Calculations on Zr6TeSe5 (P-62m) with r2SCAN yield a N(E) within ~0.4 eV of EF of 0.395 states/eV per atom, a Hill shear modulus of 68.08 GPa, a Hill-averaged Young's modulus of 171.3 GPa, an E_mix (ref. ZrTe and ZrSe, both P63/mmc) of 23.05 meV atom⁻¹, a Poisson's ratio from the Hill-averaged bulk and shear moduli of 0.258 and a polycrystalline longitudinal sound velocity of 5.402 km/s.

With HSE06, we obtain for Cr4WTa (F-43m, #216) a N(E) within ~0.4 eV of EF of 0.859 states/eV per atom.